Calculated properties

r2SCAN+rVV10 predicts that MnO2(101) covered by PbI2(0001) [4H polytype] has a work of separation W_sep of 0.24 J m⁻², a closest atomic contact across the interface of 3.32 angstrom and a dipole-induced potential shift at the interface of -0.28 eV. r2SCAN with HSE06 band edges predicts that a Ni3Al/a-HfO2 stack (remark: a learned potential made the glass; doubtful) has a hole barrier height of 3.849 eV. r²SCAN gives a-Ta0.6Ti0.4O2.3 deposited on GaAs (remark: a learned potential made the glass; this method failed its lab check) an insulator density of 5.520 g/cm^3 and an electronic dielectric constant of the gate insulator of 4.055. a dielectric-dependent hybrid + spin-orbit coupling predicts that the β-Al0.75In0.5Ga0.75O3/β-(Al0.625Ga0.375)2O3 interface on β-Ga2O3(010) has a CBO (second layer relative to the first layer) of 1.304 eV, a calculated energy gap of the first layer of 4.960 eV and a calculated energy gap of the second layer of 6.367 eV. r²SCAN gives a crystalline HfZrC2/a-ZrO2 stack, interfacial oxygen 2 nm⁻² (remark: a learned potential made the glass; this method failed its lab check) an effective metal work function of 3.642 eV. r2SCAN+rVV10 with HSE06 band edges gives the AlInAs2(112) [zincblende (110)]/ZnGeAs2(110) interface, lattice match 2 (remark: not checked against measurements) a VBO (film relative to the substrate) of -0.23 eV and a CBO (film relative to the substrate) of 0.15 eV. r2SCAN+rVV10 with HSE06 band edges predicts that the Ba4Sb2O(001)/GaSb(100) interface has a VBO (film relative to the substrate) of -0.69 eV and a CBO (film relative to the substrate) of -0.35 eV. r2SCAN+rVV10 predicts that AgAlO2(10-10) covered by Pt2Si(112) has a closest atomic contact across the interface of 1.73 angstrom and a dipole-induced potential shift at the interface of 0.35 eV. r2SCAN with HSE06 band edges gives the CuS/Ge(111) interface (remark: this method failed its lab check) an electron barrier height of 0.52 eV and a hole barrier height of 0.13 eV. r2SCAN+rVV10 with HSE06 band edges predicts that the AlGaN2(100) [wurtzite (11-20)]/CaMg2As2(0001) interface has a VBO (film relative to the substrate) of -1.82 eV and a CBO (film relative to the substrate) of 0.72 eV. r²SCAN gives a CoHf/a-SiO2 stack (remark: a learned potential made the glass) an effective metal work function of 3.691 eV, a workfunction of the detached gate metal of 3.361 eV and an unrelaxed W_ad of 2.435 J m⁻². r2SCAN+rVV10 predicts that Pnnm PtGe2(110) on Fm-3m Co(110) has a work of separation W_sep of 2.99 J m⁻², a closest atomic contact across the interface of 2.32 angstrom and a junction contact potential of -0.03 eV.